DFT results

crystal & system & theory & remark & result \\
\hline
B$_{2}$H$_{6}$ on 1 ML CH$_{3}$-capped Si(111) (one CH$_{3}$ atop each top Si) & molecularly adsorbed at 0.87 per nm² & HSE06-D3//r2SCAN+rVV10 & not checked against measurements & adsorption energy, negative when adsorption is favourable -0.20 eV \\
TaCl$_{5}$(ads) on dehydrated amorphous SiO$_{2}$, 1.4 free OH per 100 Å², strained Si exposed & molecularly adsorbed at 0.69 per nm² & rev-vdW-DF2//r2SCAN+rVV10 & the same calculation in r2SCAN+rVV10 missed its lab check; one small patch, and a learned potential made the glass; the surface is metastable, as it has a lower form; at best metastable, as a reacted form is lower in r2SCAN+rVV10; a bond of the surface opens & adsorption energy, negative when adsorption is favourable -0.87 eV \\
InMe3 adsorbed on chlorinated monoclinic HfO2(-111), with 2.3 terminal Cl and 6.9 bridging Cl per nm² & coverage 0.76 per nm², intact & HSE06-D3//r2SCAN+rVV10 & not checked against measurements; at best metastable, as a reacted form is lower in r2SCAN+rVV10 & adsorption energy, negative when adsorption is favourable -0.70 eV \\
HNEt2 adsorbed on bare α-Al2O3(0001) & molecularly adsorbed at 0.73 per nm² & r2SCAN+rVV10 & - & adsorption energy, negative when adsorption is favourable -2.29 eV \\
Mo((CH3)3CN)2(N(CH3)2)2 adsorbed on Mo(321) & - & rev-vdW-DF2 & this method missed its lab check; some starts fell apart, so it may be short-lived & surface binding energy of the adsorbate, E$_{b}$ (negative if bound) -4.61 eV; formation energy taking Mo(s), CH$_{4}$(g), NH$_{3}$(g) and H$_{2}$(g) as the reference states 5.91 eV \\
NO on Ru(0001) precovered with 0.25 ML O in hcp sites, (2×2) cell & molecularly adsorbed at 0.99 per nm² & vdW-DF2 & not checked against measurements & adsorption energy, negative when adsorption is favourable -2.23 eV \\